Calculated properties

We ran DFT (PBEsol) on the cesium thallium arsenide Cs2TlAs (Amm2, #38) and found that its Voigt–Reuss–Hill shear modulus is 4.54 GPa, its VRH-averaged elastic modulus E is 12.30 GPa, its Voigt-Reuss-Hill Poisson ratio ν_VRH is 0.355, its polycrystalline P-wave velocity is 1.944 km/s and its transverse acoustic velocity vT in polycrystalline form is 0.922 km/s. When CsBrF (I4/mmm, #139) is calculated with DFT (PBEsol), the Voigt–Reuss–Hill shear modulus is 7.84 GPa, the VRH-averaged elastic modulus E is 20.78 GPa, the stiffness matrix element C11 is 25.49 GPa, the stiffness matrix element C12 is 13.47 GPa, the stiffness matrix element C13 is 13.11 GPa and the stiffness matrix element C33 is 57.07 GPa.